Computed values

Mn8Ir9Au5Al4 (Cmmm) by r2SCAN => volume 14.6 Å³ per atom
I₂Y (P-3m1) by r2SCAN+rVV10 => volume 35.7 Å³ per atom